| crystal | space group | system | theory | remark | result |
|---|---|---|---|---|---|
| Nb3 S7 Se1 W1 | P3m1, trigonal | neutral sulfur vacancy defect (Vac_S) (site 3 of 7), periodic cell with 36 atoms | PBE+D3(BJ) | - | mean outward displacement of first-shell atoms from the defect site 0.183 Å; largest host-atom relaxation distance 0.446 Å |
| Ge2 S3 Sn1 | P3m1, trigonal | neutral germanium vacancy defect (Vac_Ge) (site 1 of 2), periodic cell with 24 atoms | PBEsol | - | mean outward displacement of first-shell atoms from the defect site 0.107 Å; largest host-atom relaxation distance 0.190 Å |
| alpha-cristobalite silica | - | neutral silicon vacancy defect (Vac_Si), periodic cell with 24 atoms | PBE | - | mean outward displacement of first-shell atoms from the defect site -0.154 Å; largest host-atom relaxation distance 0.516 Å |
| Pb1 Se3 Sn1 Zn1 | P3m1, trigonal | neutral selenium vacancy defect (Vac_Se) (next to 3 Pb and 3 Sn), periodic cell with 24 atoms | rev-vdW-DF2 | doubtful: the cells may differ in a second way, such as a distortion that only some of them made, so their differences needn't come from the stated change | mean outward displacement of first-shell atoms from the defect site -0.160 Å; largest host-atom relaxation distance 0.484 Å |
| hafnium silicon selenide | Pmmn, orthorhombic | neutral selenium vacancy defect (Vac_Se), (100)-oriented, in-plane biaxial strain of -1%, supercell size 24 atoms | PBEsol | doubtful: the result may have an error that comes from the set-up or the analysis | mean outward displacement of first-shell atoms from the defect site -0.023 Å |
| Mo2 S1 Se2 Te1 | P3m1, trigonal | neutral tellurium antisite on the molybdenum site (Te_Mo) (next to 3 S and 3 Se), periodic cell with 24 atoms | PBE+D3(BJ) | - | mean outward displacement of first-shell atoms from the defect site 0.140 Å; largest host-atom relaxation distance 0.166 Å |
| Mo1 S1 Se1 | P3m1, trigonal | neutral selenium vacancy defect (Vac_Se) (site 2 of 4), periodic cell with 36 atoms | PBE+D3(BJ) | - | mean outward displacement of first-shell atoms from the defect site -0.028 Å; largest host-atom relaxation distance 0.038 Å |
| Hf1 N4 Nb3 | P-6m2, hexagonal | neutral hafnium vacancy defect (Vac_Hf), periodic cell with 32 atoms | PBEsol | - | mean outward displacement of first-shell atoms from the defect site 0.043 Å; largest host-atom relaxation distance 0.054 Å |
| As1 Ga2 P1 | C2, monoclinic | neutral gallium vacancy defect (Vac_Ga) (next to 2 As and 2 P), periodic cell with 36 atoms | PBE | - | mean outward displacement of first-shell atoms from the defect site -0.154 Å; largest host-atom relaxation distance 0.254 Å |
| HfZrO4 | P-4m2 | neutral Hf vacancy, 24-atom cell | PBE | - | mean outward displacement of first-shell atoms from the defect site 0.112 Å; largest host-atom relaxation distance 0.205 Å |
| Ge2 Si2 V1 W1 | Amm2, orthorhombic | neutral germanium antisite on the vanadium site (Ge_V), periodic cell with 36 atoms | r2SCAN | - | mean outward displacement of first-shell atoms from the defect site 0.117 Å; largest host-atom relaxation distance 0.150 Å |
| zincblende boron phosphide | - | neutral boron vacancy defect (Vac_B), periodic cell with 32 atoms | PBEsol | - | mean outward displacement of first-shell atoms from the defect site -0.010 Å; largest host-atom relaxation distance 0.011 Å |
| Al1 Ga3 N4 | Amm2, orthorhombic | neutral aluminum vacancy defect (Vac_Al), periodic cell with 32 atoms | PBEsol | - | mean outward displacement of first-shell atoms from the defect site 0.262 Å; largest host-atom relaxation distance 0.265 Å |
| Ag2 Au1 Ir1 | Pmm2, orthorhombic | neutral iridium antisite on the gold site (Ir_Au), periodic cell with 32 atoms | PBE | - | mean outward displacement of first-shell atoms from the defect site -0.038 Å; largest host-atom relaxation distance 0.090 Å |
| GaIn3O6 | R3 | neutral In vacancy (site 1 of 3), 40-atom cell | PBEsol | - | mean outward displacement of first-shell atoms from the defect site 0.150 Å; largest host-atom relaxation distance 0.194 Å |
| inverse spinel magnesium gallate | Imma, orthorhombic | neutral gallium antisite on the magnesium site (Ga_Mg), periodic cell with 28 atoms | PBEsol | - | mean outward displacement of first-shell atoms from the defect site -0.051 Å; largest host-atom relaxation distance 0.060 Å |
| InGa3O6 | R3 | neutral In vacancy, 40-atom cell | PBE | - | mean outward displacement of first-shell atoms from the defect site 0.119 Å; largest host-atom relaxation distance 0.334 Å |
| Al1 Ga2 In3 N6 | Cm, monoclinic | neutral gallium antisite on the indium site (Ga_In) (site 2 of 3), periodic cell with 36 atoms | r2SCAN | - | mean outward displacement of first-shell atoms from the defect site -0.154 Å; largest host-atom relaxation distance 0.169 Å |
| C1 N1 Nb1 Ta1 | R3m, rhombohedral | neutral tantalum vacancy defect (Vac_Ta), periodic cell with 28 atoms | PBE | - | mean outward displacement of first-shell atoms from the defect site 0.064 Å; largest host-atom relaxation distance 0.173 Å |
| PbSnSSe | R3m | neutral S-on-Se antisite, 28-atom cell | PBEsol | - | mean outward displacement of first-shell atoms from the defect site -0.057 Å; largest host-atom relaxation distance 0.062 Å |
| Al3 N8 Sc5 | Cmm2, orthorhombic | neutral aluminum vacancy defect (Vac_Al) (site 1 of 2), periodic cell with 32 atoms | PBEsol | - | mean outward displacement of first-shell atoms from the defect site 0.152 Å; largest host-atom relaxation distance 0.178 Å |
| Hf1 O4 Sn1 | Cmmm, orthorhombic | neutral hafnium vacancy defect (Vac_Hf), periodic cell with 24 atoms | PBEsol | - | mean outward displacement of first-shell atoms from the defect site 0.145 Å; largest host-atom relaxation distance 0.169 Å |
| tetragonal strontium tungstate | - | neutral oxygen vacancy defect (Vac_O), periodic cell with 24 atoms | PBEsol | - | mean outward displacement of first-shell atoms from the defect site 0.024 Å; largest host-atom relaxation distance 0.254 Å |
| LuPd3 | Pm-3m | neutral Lu vacancy, 32-atom cell | r2SCAN | - | mean outward displacement of first-shell atoms from the defect site -0.045 Å; largest host-atom relaxation distance 0.045 Å |